First-principles data

crystal	system	theory	remark	initial-state O 1s core-level shift (CLS) from the mean O binding energy in the defect-free film [eV]	O 1s binding energy shift in the initial-state approximation, relative to the same atom without the defect [eV]
a-InGaZnO4 obtained at a quenching rate of 270 K ps⁻¹	O atom (neighbours Ga at 1.86 Å (which has 4 O), Zn at 1.95 Å (4 O), Zn at 2.06 Å (4 O), Ga at 2.20 Å (4 O); 2.41 Å from the defect) at interstitial H (charge -1; as H on metal; nearest metals Ga at 1.6 Å, Zn at 2.3 Å, Zn at 2.5 Å, In at 3.1 Å and Ga at 3.1 Å)	DFT-r2SCAN	not checked against measurements; a learned potential made the glass; usually not the lowest form at this charge; without the cell's charged background, about 0.2 eV higher per unit of positive charge; with the core hole its sign may differ	-0.09	-0.92
amorphous indium zinc oxide with an atomic In:Zn ratio of 1:5	O atom (bonded to 1 In and 2 Zn; to 1 In and 3 Zn without the defect; 2.16 Å from the defect) at an O vacancy (charge +2; the missing O was bonded to 4 Zn; nearest metals Zn at 1.9 Å, Zn at 2.3 Å, Zn at 2.3 Å, Zn at 2.6 Å and Zn at 3.1 Å)	DFT-r2SCAN	not checked against measurements; a learned potential made the glass; without the cell's charged background, about 0.2 eV higher per unit of positive charge; with the core hole its sign may differ	-0.17	0.28
amorphous indium zinc oxide with an atomic In:Zn ratio of 1:1	O atom (bonded to 3 In and 1 Zn; 3.50 Å from the defect) at an O vacancy holding one H (charge +1; as H on metal; the missing O was bonded to 1 In and 3 Zn; nearest metals Zn at 1.9 Å, Zn at 2.0 Å, Zn at 2.1 Å, Zn at 2.7 Å and In at 3.0 Å)	DFT-r2SCAN	not checked against measurements; a learned potential made the glass; includes a lasting rearrangement of the glass; without the cell's charged background, about 0.2 eV higher per unit of positive charge; with the core hole its sign may differ	-0.37	-0.10
amorphous InGaZnO_x (In/Ga/Zn molar ratio 1/3/6)	O atom (bonded to 1 Ga and 3 Zn; 3.55 Å from the defect) at interstitial H (charge -1; as a hydroxyl; nearest metals Zn at 2.4 Å, Ga at 2.4 Å, Zn at 2.6 Å, Ga at 2.9 Å and Zn at 3.2 Å)	DFT-r2SCAN	not checked against measurements; a learned potential made the glass; it may ionize in a larger cell; metals trap two of the electrons, and in HSE06 such forms are almost never as stable as charge +1; without the cell's charged background, about 0.2 eV higher per unit of positive charge; with the core hole its sign may differ	-0.51	-0.64
amorphous InGaZnO_x (In/Ga/Zn molar ratio 1/2/1)	O atom (bonded to 1 Ga and 3 Zn; 3.48 Å from the defect) at interstitial H (charge +1; as a hydroxyl; nearest metals Zn at 2.3 Å, Ga at 2.5 Å, In at 2.7 Å, Zn at 2.8 Å and Ga at 3.0 Å)	DFT-r2SCAN	not checked against measurements; a learned potential made the glass; includes a lasting rearrangement of the glass; without the cell's charged background, about 0.2 eV higher per unit of positive charge; with the core hole its sign may differ	-0.17	0.10
amorphous InGaZnO_x (In/Ga/Zn molar ratio 5/1/3)	O atom (bonded to 1 In and 2 Ga; 3.49 Å from the defect) at an O vacancy holding two H (charge +2; as one H on metal and a hydroxyl; the missing O was bonded to 3 In and 1 Ga; nearest metals Ga at 1.8 Å, In at 2.3 Å, In at 2.3 Å, In at 2.3 Å and In at 3.5 Å)	DFT-r2SCAN	not checked against measurements; a learned potential made the glass; without the cell's charged background, about 0.2 eV higher per unit of positive charge; with the core hole its sign may differ	-0.02	-0.02
amorphous InGaZnO_x (In/Ga/Zn molar ratio 2/1/1)	O atom (neighbours Ga at 1.83 Å (which has 3 O), Zn at 1.93 Å (4 O), Zn at 1.99 Å (5 O); 2.6 Å from the defect) at an O vacancy holding one H (charge -1; as H on metal; the missing O was bonded to 2 In and 1 Ga; nearest metals In at 1.9 Å, Ga at 2.1 Å, In at 2.3 Å, Zn at 2.7 Å and Zn at 3.2 Å)	DFT-r2SCAN	not checked against measurements; a learned potential made the glass; it may ionize in a larger cell; metals trap two of the electrons, and in HSE06 such forms are almost never as stable as charge +1; without the cell's charged background, about 0.2 eV higher per unit of positive charge; with the core hole its sign may differ	-0.35	-0.32
amorphous InGaZnO_x (In/Ga/Zn molar ratio 1/3/2)	O atom (bonded to 2 Ga and 1 Zn; 3.28 Å from the defect) at an O vacancy (charge +2; the missing O was bonded to 2 In and 2 Zn; nearest metals In at 2.0 Å, In at 2.2 Å, Zn at 2.7 Å, Zn at 3.2 Å and Zn at 3.7 Å)	DFT-r2SCAN	not checked against measurements; a learned potential made the glass; without the cell's charged background, about 0.2 eV higher per unit of positive charge; with the core hole its sign may differ	0.31	0.38
amorphous indium zinc oxide with an atomic In:Zn ratio of 1:3	O atom (bonded to 1 In and 3 Zn; 3.57 Å from the defect) at interstitial H (charge -1; as a hydroxyl; nearest metals Zn at 2.3 Å, Zn at 2.4 Å, Zn at 2.5 Å, Zn at 2.7 Å and Zn at 2.9 Å)	DFT-r2SCAN	not checked against measurements; a learned potential made the glass; it may ionize in a larger cell; metals trap two of the electrons, and in HSE06 such forms are almost never as stable as charge +1; includes a lasting rearrangement of the glass; without the cell's charged background, about 0.2 eV higher per unit of positive charge; with the core hole its sign may differ	0.04	0.47
amorphous InGaZnO_x (In/Ga/Zn molar ratio 5/1/6)	O atom (bonded to 2 In and 1 Zn; 2.87 Å from the defect) at an O vacancy holding two H (charge +2; as one H on metal and a hydroxyl; the missing O was bonded to 3 In; nearest metals In at 2.0 Å, In at 2.3 Å, In at 2.6 Å, In at 2.9 Å and In at 3.3 Å)	DFT-r2SCAN	not checked against measurements; a learned potential made the glass; without the cell's charged background, about 0.2 eV higher per unit of positive charge; with the core hole its sign may differ	0.00	0.12
amorphous InGaZnO_x (In/Ga/Zn molar ratio 3/1/1)	O atom (bonded to 2 In and 1 Zn; 3.92 Å from the defect) at an O vacancy holding one H (charge -1; as H on metal; the missing O was bonded to 2 In and 1 Zn; nearest metals Ga at 1.1 Å, Zn at 1.8 Å, Zn at 2.0 Å, In at 3.3 Å and Zn at 3.4 Å)	DFT-r2SCAN	not checked against measurements; a learned potential made the glass; it may ionize in a larger cell; metals trap two of the electrons, and in HSE06 such forms are almost never as stable as charge +1; without the cell's charged background, about 0.2 eV higher per unit of positive charge; with the core hole its sign may differ	-0.30	0.08
amorphous indium zinc oxide with an atomic In:Zn ratio of 1:2	O atom (bonded to 1 In and 3 Zn; 3.05 Å from the defect) at interstitial H (charge +1; as a hydroxyl; nearest metals Zn at 2.5 Å, Zn at 2.5 Å, In at 2.7 Å, In at 2.9 Å and Zn at 3.1 Å)	DFT-r2SCAN	not checked against measurements; a learned potential made the glass; includes a lasting rearrangement of the glass; without the cell's charged background, about 0.2 eV higher per unit of positive charge; with the core hole its sign may differ	0.81	0.14
amorphous InGaZnO_x (In/Ga/Zn molar ratio 2/2/1)	O atom (bonded to 1 In and 2 Ga; 2.90 Å from the defect) at interstitial H (charge +1; as a hydroxyl; nearest metals Ga at 2.4 Å, Zn at 2.6 Å, In at 2.7 Å, Ga at 2.8 Å and In at 2.9 Å)	DFT-r2SCAN	not checked against measurements; a learned potential made the glass; without the cell's charged background, about 0.2 eV higher per unit of positive charge; with the core hole its sign may differ	0.47	0.14
amorphous InGaZnO_x (In/Ga/Zn molar ratio 1/1/4)	O atom (bonded to 4 Zn; 3.62 Å from the defect) at an O vacancy holding two H (charge +2; as one H on metal and a hydroxyl; the missing O was bonded to 2 Ga and 1 Zn; nearest metals Ga at 1.8 Å, Zn at 1.9 Å, Ga at 2.0 Å, Ga at 3.2 Å and Ga at 3.4 Å)	DFT-r2SCAN	not checked against measurements; a learned potential made the glass; without the cell's charged background, about 0.2 eV higher per unit of positive charge; with the core hole its sign may differ	0.18	0.05
amorphous Ga2O3	O atom (bonded to 3 Ga; 3.74 Å from the defect) at an O vacancy holding one H (charge -1; as H on metal; the missing O was bonded to 3 Ga; nearest metals Ga at 1.6 Å, Ga at 1.9 Å, Ga at 2.4 Å, Ga at 3.2 Å and Ga at 3.5 Å)	DFT-r2SCAN	not checked against measurements; a learned potential made the glass; metals trap two of the electrons, and in HSE06 such forms are almost never as stable as charge +1; without the cell's charged background, about 0.2 eV higher per unit of positive charge; with the core hole its sign may differ	-0.05	-0.18
amorphous InGaZnO_x (In/Ga/Zn molar ratio 4/1/1)	O atom (bonded to 2 In and 1 Ga; 2.95 Å from the defect) at interstitial H (charge -1; as a hydroxyl; nearest metals In at 2.3 Å, Zn at 2.4 Å, In at 2.6 Å, In at 2.7 Å and In at 3.4 Å)	DFT-r2SCAN	not checked against measurements; a learned potential made the glass; it may ionize in a larger cell; metals trap two of the electrons, and in HSE06 such forms are almost never as stable as charge +1; includes a lasting rearrangement of the glass; without the cell's charged background, about 0.2 eV higher per unit of positive charge; with the core hole its sign may differ	-0.14	-0.16
amorphous indium zinc oxide with an atomic In:Zn ratio of 5:1	O atom (bonded to 4 In; 3.03 Å from the defect) at an O vacancy holding one H (charge +1; as H on metal; the missing O was bonded to 3 In; nearest metals In at 2.1 Å, In at 2.3 Å, In at 2.5 Å, In at 3.1 Å and In at 3.2 Å)	DFT-r2SCAN	not checked against measurements; a learned potential made the glass; without the cell's charged background, about 0.2 eV higher per unit of positive charge; with the core hole its sign may differ	0.15	0.06
amorphous Ga-Zn oxide (Ga:Zn = 5:1)	O atom (bonded to 1 Ga and 3 Zn; 2.28 Å from the defect) at interstitial H (charge +1; as a hydroxyl; nearest metals Ga at 2.5 Å, Ga at 2.5 Å, Zn at 2.5 Å, Zn at 2.5 Å and Ga at 2.6 Å)	DFT-r2SCAN	not checked against measurements; a learned potential made the glass; includes a lasting rearrangement of the glass; without the cell's charged background, about 0.2 eV higher per unit of positive charge; with the core hole its sign may differ	0.14	0.05
amorphous InGaZnO_x (In/Ga/Zn molar ratio 3/1/2)	O atom (bonded to 2 In and 1 Zn; 3.80 Å from the defect) at an O vacancy holding one H (charge +1; as H on metal; the missing O was bonded to 3 In and 1 Zn; nearest metals Zn at 1.7 Å, In at 2.2 Å, In at 2.5 Å, In at 2.6 Å and In at 3.4 Å)	DFT-r2SCAN	not checked against measurements; a learned potential made the glass; includes a lasting rearrangement of the glass; without the cell's charged background, about 0.2 eV higher per unit of positive charge; with the core hole its sign may differ	0.36	0.10
amorphous In-Ga-Zn oxide (In:Ga:Zn = 1:4:1)	O atom (neighbours Ga at 1.92 Å (which has 4 O), In at 2.15 Å (5 O), Ga at 2.18 Å (5 O), In at 2.19 Å (5 O); 2.5 Å from the defect) at an O vacancy (charge +2; the missing O was bonded to 1 In and 2 Ga; nearest metals In at 2.2 Å, Ga at 2.7 Å, Ga at 2.8 Å, In at 3.3 Å and Ga at 3.5 Å)	DFT-r2SCAN	not checked against measurements; a learned potential made the glass; without the cell's charged background, about 0.2 eV higher per unit of positive charge; with the core hole its sign may differ	0.37	0.50
amorphous indium gallium oxide with an atomic In:Ga ratio of 3:1	O atom (bonded to 4 In; 2.83 Å from the defect) at an O vacancy (charge 0; the missing O was bonded to 3 In and 1 Ga; nearest metals Ga at 1.6 Å, In at 1.9 Å, In at 2.4 Å, In at 2.5 Å and In at 3.7 Å)	DFT-r2SCAN	not checked against measurements; a learned potential made the glass; with the core hole its sign may differ	0.23	0.19
amorphous gallium zinc oxide with an atomic Ga:Zn ratio of 1:5	O atom (bonded to 1 Ga and 3 Zn; 2.72 Å from the defect) at an O vacancy holding one H (charge -1; as H on metal; the missing O was bonded to 2 Ga and 1 Zn; nearest metals Ga at 1.7 Å, Zn at 1.8 Å, Ga at 2.5 Å, Zn at 3.1 Å and Zn at 3.3 Å)	DFT-r2SCAN	not checked against measurements; a learned potential made the glass; metals trap two of the electrons, and in HSE06 such forms are almost never as stable as charge +1; without the cell's charged background, about 0.2 eV higher per unit of positive charge; with the core hole its sign may differ	-0.06	-0.54
amorphous indium gallium oxide with an atomic In:Ga ratio of 1:2	O atom (bonded to 1 In and 2 Ga; 2.84 Å from the defect) at an O vacancy holding two H (charge 0; as two H on metals; the missing O was bonded to 4 Ga; nearest metals Ga at 1.6 Å, Ga at 2.1 Å, Ga at 2.3 Å, Ga at 2.3 Å and Ga at 3.2 Å)	DFT-r2SCAN	not checked against measurements; a learned potential made the glass; with the core hole its sign may differ	-0.42	-0.25